Formula; Space group; Case; Functional; Remark; Result
Ca3Cu7Ga2; C2/m, no. 12; neutral Cu vacancy defect (Vac_Cu) (7-fold site), 36 atoms/cell; r2SCAN+rVV10; -; density of electronic states g(E) within roughly 0.4 eV on either side of the Fermi level 0.443 states/eV per atom
NaOsO3; Pnma, no. 62; -; vdW-DF-cx; -; density of electronic states g(E) within roughly 0.4 eV on either side of the Fermi level 0.625 states/eV per atom
LiTlSSe; C2, no. 5; Cl substituting for S (Cl_S), sublattice concentration 1/10; r2SCAN; doubtful: a missing or small moment may come from starting with too little spin, or none; calculated energy separation between the highest filled and lowest empty states 0.000 eV
CoCl3 (cobalt(III) chloride); P-31m, no. 162; nanosheet, 1 layer thick; r2SCAN+rVV10; -; "average nearest-neighbor distance ⟨dNN⟩ 2.239 Å; thickness between the outermost atoms 2.531 Å; unit-cell parameter a 5.723 Å"
In4Ga2PAs5; C2, no. 5; neutral In vacancy defect (Vac_In) (next to 4 As), vs. pure elements, 36 atoms/cell; PBEsol; -; defect formation energy 3.01 eV
Co2Ti3Ge4; C2/m, no. 12; -; r2SCAN; -; density of electronic states g(E) within roughly 0.4 eV on either side of the Fermi level 0.653 states/eV per atom
ZrRuP (zirconium ruthenium phosphide); P31m, no. 157; As substituting for P (As_P) (next to 3 Ru and 6 Zr), sublattice concentration 1/9; PET-OMat-S (machine-learned potential); -; energy of substitution 0.86 eV
MgPd2Cu(110) surface; Fm-3m, no. 225; 6.4 Å thin film; LDA; doubtful: it includes the strain energy of another functional's geometry; surface formation energy 1.79 J/m^2